First-principles data

a mean-field microkinetic model on RPBE//rev-vdW-DF2 (worse than guessing on published processes) gives thermal ALD of rhodium on (111)-oriented rhodium by sequential exposure to (C5H5)Rh(cod) and (CH3)3CNH2 (doses: 10 Pa for 2 s then 100 Pa for 10 s, with 5 s purges, cod: 1,5-cyclooctadiene) (remark: this model missed its lab check; the model has no sink for the precursor's carbon, so any that stays limits growth; no growth of Rh, with solid C favoured; that may be false, as this functional puts deposition too far uphill) a net Rh growth per cycle (400 °C) of 0.00 atoms/nm².